gas-phase ligand exchange Ir(acac)3 + BH3 → IrH(acac)2 + BH2OC(CH3)(CHC(CH3)(O)), acac: acetylacetonate | ωB97M-V//ωB97X-D3(BJ) (remark: not checked against measurements) | reaction enthalpy at 298 K: -97.7 kJ/mol | Gibbs energy of reaction at 100 °C and 1 bar: -116.2 kJ/mol | Gibbs energy of reaction at 200 °C and 1 bar: -122.1 kJ/mol | Gibbs energy of reaction at 300 °C and 1 bar: -128.0 kJ/mol | Gibbs energy of reaction at 400 °C and 1 bar: -134.1 kJ/mol